trigonal NaPdO₆I (P312, #149), (112̄0) slab, 5.1 Å film
functional: WC
electron affinity: 6.65 eV

tetragonal francium lithium mercury selenide (FrLiHgSe₂) (I4̄m2, #119), (100) slab, 4.4 Å film
functional: HSE06 hybrid DFT
electron affinity: 2.81 eV